Calculated properties

Within r2SCAN meta-GGA, KBrF6 (R-3m) (remark: doubtful) is found to have a conduction-band effective mass of 3.15 mₑ.
Mg4HgSe5 (R-3m) was studied in GGA-PBEsol (remark: doubtful: the gap is so narrow that the bands may be inverted), where its conduction-band effective mass equals 0.28 mₑ.